DFT results

## 2×1-reconstructed Si0.5Ge0.5(100) surface, one H on each dimer atom, after it has adsorbed 2.4 HCl per nm², reaction HCl(g) → HCl(surface, split or whole), surface unit cell of 1.23 nm²
rev-vdW-DF2//r²SCAN+rVV10 results
remark: r2SCAN+rVV10 missed its lab check on metals; a rebuilt layer, which a real surface needn't reach; one random arrangement of the alloy
cumulative average reaction energy up to this coverage, starting from zero: -0.90 eV
coverage-averaged reaction energy, 1.6 nm⁻² → this coverage: -0.90 eV

## Ge(111)–H (one H per surface Ge) after uptake of 7.2 O per nm², reaction O(g) → O(surface), surface unit cell of 1.25 nm²
rev-vdW-DF2//r²SCAN+rVV10 results
remark: r2SCAN+rVV10 missed its lab check on metals
cumulative average reaction energy up to this coverage, starting from zero: -5.62 eV

## H-terminated 4H-SiC(000-1) (one H per top C) with 6.1 H per nm² replaced by F, reaction H(surface) + 1/2 F2(g) → F(surface) + 1/2 H2(g), surface unit cell of 0.98 nm²
rev-vdW-DF2//r²SCAN+rVV10 results
remark: r2SCAN+rVV10 missed its lab check on metals; a rebuilt layer, which a real surface needn't reach; on the hexagonally stacked one of this polytype's two terraces
cumulative average reaction energy up to this coverage, starting from zero: -2.30 eV